Calculated properties

According to r²SCAN+rVV10, an O atom (bonded to Ru, and to Al and 2 Ru of the surface; one of 4 alike) of intact adsorbed RuO4 on bare RuAl(110) (coverage 1.00 per nm²) (remark: partly dissociated, with a bond stretched by over 18%; at best metastable, as a reacted form is lower) has a bonded O–Ru distance of 2.05 Å, an O–Al bond length to the surface of 2.02 Å, a minimum adsorbate–substrate bond length d(O–Ru) of 2.08 Å, a longest O–Ru(surf) bond length of 2.11 Å and a Δz above the uppermost heavy atom of the adsorbate-free surface of 1.4 Å.
According to r²SCAN+rVV10, an O atom (bonded to Ru, and to 2 Ru of the surface) of intact adsorbed RuO4 on Ru(0001)-p(2×2)-O (θ = 1/4, hcp sites) (coverage = 0.99/nm2) (remark: partly dissociated, with a bond stretched by over 18%; at best metastable, as a reacted form is lower) has a bonded O–Ru distance of 1.94 Å, a minimum adsorbate–substrate bond length d(O–Ru) of 2.08 Å, a longest O–Ru(surf) bond length of 2.09 Å and a Δz above the uppermost heavy atom of the adsorbate-free surface of 0.5 Å.
At the r²SCAN+rVV10 level, an O atom (in O4Ru; bonded to Ru, and to 2 Mo of the surface) of reacted RuO4 (split into O3Ru (on Mo) and O (on Mo)) on Mo(110), with half a layer of O in threefold hollows (2×1) (coverage 0.89 per nm²) (remark: other products may be lower) shows a bonded O–Ru distance of 1.95 Å, a minimum adsorbate–substrate bond length d(O–Mo) of 2.02 Å, a longest O–Mo(surf) bond length of 2.08 Å and a Δz above the uppermost heavy atom of the adsorbate-free surface of 0.5 Å.
At the r²SCAN+rVV10 level, an O atom (bonded to Ru; one of 4 alike) of intact adsorbed RuO4 on amorphous InGaZnO4 with 6.9 OH per nm² (coverage 0.86 per nm²) (remark: one small patch, and a learned potential made the glass; the surface is metastable, as it has a lower form) shows a bonded O–Ru distance of 1.69 Å and a Δz above the uppermost heavy atom of the adsorbate-free surface of 0.7 Å.
According to r²SCAN+rVV10, an O atom (in O3Ru; bonded to Ru, and to Ir of the surface; one of 2 alike) of reacted RuO4 (split into O3Ru (on Ir) and O (on Ir)) on clean Ir(111) surface (coverage = 0.98/nm2) (remark: other products may be lower) has a bonded O–Ru distance of 1.82 Å, an O–Ir bond length to the surface of 1.98 Å and a Δz above the uppermost heavy atom of the adsorbate-free surface of 2.1 Å.